DFT results

| formula | system | functional | remark | result |
|---|---|---|---|---|
| Si2H6 adsorbed on bare monoclinic HfO2(001) | coverage 0.95 per nm², intact | r2SCAN+rVV10 | not checked against measurements; the surface is metastable, as it has a lower form; at best metastable, as a reacted form is lower in r2SCAN+rVV10; a bond of the surface opens | adsorption energy E_ads (negative = exothermic) -1.70 eV |
| CF2 adsorbed on GaN(0001), with three Cl for every four top Ga atoms | coverage 0.95 per nm², intact | RPBE-D3//r2SCAN+rVV10 | not checked against measurements; the slab has an unscreened polarization field; a bond of the surface opens | adsorption energy E_ads (negative = exothermic) -0.41 eV |
| PF3 adsorbed on Si-terminated Mo5Si3(110) | - | rev-vdW-DF2 | this method missed its lab check | E_ads (negative if bound) -1.23 eV; E_form (ref. HF(g), PH3(g), H2(g)) -2.63 eV |
| RuCp2 adsorbed on α-quartz SiO2(0001) with 9.7 F per nm² | intact molecule, surface coverage 0.70 nm^-2 | ωB97M-V//r2SCAN+rVV10 | not checked against measurements | adsorption energy E_ads (negative = exothermic) -0.39 eV |
| HCl adsorbed on Si-terminated PtSi(011) (axes b < a < c) precovered with 6.3 Cl per nm² | 1.58 nm² cell | rev-vdW-DF2 | this method missed its lab check on clean surfaces | E_ads (negative if bound) -0.16 eV; weakening of adsorption relative to the clean surface (positive if weaker) 0.08 eV |
| CH3OH* on F-precovered Ir(211), 12.8 F nm⁻² | surface cell area 1.09 nm² | r2SCAN+rVV10//rev-vdW-DF2 | the same calculation in rev-vdW-DF2 missed its lab check on clean surfaces | E_ads (negative if bound) -1.45 eV; weakening of adsorption relative to the clean surface (positive if weaker) -0.34 eV |
| adsorbed Al(CH3)2Cl on Al3Sc(111) (mixed Al/Sc termination, 10.3 Sc/nm² preadsorbed) | surface cell area 1.16 nm² | optB88-vdW//rev-vdW-DF2 | the same calculation in rev-vdW-DF2 missed its lab check on clean surfaces; the surface itself rearranges; the program warned about an electronic state; an adsorbed state may be short-lived; it may split as it lands | E_ads (negative if bound) -3.05 eV |
| AlCl3 adsorbed on Ni(111) | - | optB88-vdW//rev-vdW-DF2 | the same calculation in rev-vdW-DF2 missed its lab check; some starts fell apart, so it may be short-lived | E_ads (negative if bound) -1.85 eV; formation energy referenced to solid Al and gas-phase HCl and H2 -5.13 eV |
| CuI adsorbed on Al-terminated θ-CuAl2(001) precovered with 6.2 C2H5 per nm² | 1.46 nm² cell | optB88-vdW//rev-vdW-DF2 | the same calculation in rev-vdW-DF2 missed its lab check on clean surfaces; the surface itself rearranges; the layer rearranges into a higher form than its reference, and a lower one may exist; the layer has a lower arrangement that the search missed | E_ads (negative if bound) -2.54 eV; weakening of adsorption relative to the clean surface (positive if weaker) 0.64 eV |
| MoBr4 adsorbate on the Si termination of Mo3Si(110) with an existing CH3 adlayer (7.4 CH3 nm⁻²) | surface cell area 1.35 nm² | RPBE//rev-vdW-DF2 | the same calculation in rev-vdW-DF2 missed its lab check on clean surfaces; the layer has a lower arrangement that the search missed | E_ads (negative if bound) 0.21 eV |
| WOF3 adsorbed on the O-precovered (12.1 nm⁻²), Si-terminated (112) surface of tetragonal WSi2 | surface cell area 1.24 nm² | r2SCAN+rVV10//rev-vdW-DF2 | the same calculation in rev-vdW-DF2 missed its lab check on clean surfaces; the surface itself rearranges; the layer rearranges into a higher form than its reference, and a lower one may exist; may include a further rebuilding of the surface | E_ads (negative if bound) -2.41 eV |
| SiH3(NMe2) adsorbed on bare 4H-SiC(11-20) | coverage 0.93 per nm², intact | rev-vdW-DF2//r2SCAN+rVV10 | the same calculation in r2SCAN+rVV10 missed its lab check; at best metastable, as a reacted form is lower in r2SCAN+rVV10 | adsorption energy E_ads (negative = exothermic) -1.60 eV |
| SiHCl3 adsorbed on hydroxylated bixbyite In2O3(111), with 3.4 bridging OH per nm² | coverage 0.56 per nm², intact | HSE06-D3//r2SCAN+rVV10 | not checked against measurements | adsorption energy E_ads (negative = exothermic) -1.66 eV |
| Si2Cl6 adsorbed on Si-terminated IrSi(011) (axes b < a < c) carrying 10.2 preadsorbed P per nm² | surface cell area 1.57 nm² | rev-vdW-DF2 | this method missed its lab check on clean surfaces | E_ads (negative if bound) -0.56 eV; weakening of adsorption relative to the clean surface (positive if weaker) 0.00 eV |
| HfCp(NMe2)3 adsorbed on bare β-Si3N4(0001) | coverage 0.67 per nm², intact | rev-vdW-DF2//r2SCAN+rVV10 | not checked against measurements; partly dissociated, with a bond stretched by over 18%; the surface is metastable, as it has a lower form; at best metastable, as a reacted form is lower in r2SCAN+rVV10 | adsorption energy E_ads (negative = exothermic) -5.31 eV |
| BCl3 adsorbed on hydroxylated monoclinic ZrO2(-111), with 2.3 terminal OH, 2.3 bridging OH and 2.3 H2O per nm² | coverage 0.75 per nm², intact | ωB97M-V//r2SCAN+rVV10 | not checked against measurements; a bond of the surface opens | adsorption energy E_ads (negative = exothermic) -2.24 eV |